We ran HSE06 hybrid DFT on rhombohedral Br6K2ScTl (R3) and found that its calculated smallest direct gap is 4.218 eV.
We ran optB88-vdW on Sc2S2Te (Immm) (-1.5% biaxial strain in the (001) plane) and found that its calculated smallest direct gap is 1.219 eV.
When SrPbH2O2ClBr (P3m1) (+0.8% uniaxial strain along [11-20]) is calculated with DFT-LDA, the calculated smallest direct gap is 3.323 eV.
When rhombohedral Sb2SnTe4 (R-3m) (+1.5% uniaxial strain along [1-100], other dimensions held) is calculated with HSE06 hybrid DFT, the calculated smallest direct gap is 0.510 eV.